According to GGA-PBEsol, TaGaCaSrO6 in I-4, tetragonal (remark: doubtful) has a hole mass (harmonic mean over directions) of 2.013 m_e.
According to GGA-PBEsol, TiZrSrBaO6 in Pmmm, orthorhombic has a hole mass (harmonic mean over directions) of 1.308 m_e.